We ran rev-vdW-DF2 on the reaction NiCp(NO)* → Ni(NO)* + (Cp)* on Al/Ni-terminated NiAl(110) precovered with 10.7 H per nm² (0.94 nm² surface supercell) (remark: the barrier may be too high, as the path starts above the reactants' lowest state; the saddle has no imaginary mode on a rigid slab; the layer rearranges into a higher form than its reference, and a lower one may exist) and found that its r(Ni···C) of the scissile bond in the transition structure is 2.77 Å, its net atomic Bader charges summed over the adsorbate in the transition state is -1.73 e and its change in forward activation energy on including zero-point energy is -0.07 eV.
We ran rev-vdW-DF2 on the reaction Ni(EtCp)* → Ni* + (EtCp)* on Al-terminated Ni2Al3(10-11) (remark: the surface itself rearranges; DFT didn't follow the whole path) and found that its r(Ni···C) of the scissile bond in the transition structure is 2.72 Å, its rigid-slab imaginary frequency at the first-order saddle point, given as a positive number is 74 cm^-1, its net atomic Bader charges summed over the adsorbate in the transition state is -3.13 e and its change in forward activation energy on including zero-point energy is -0.10 eV.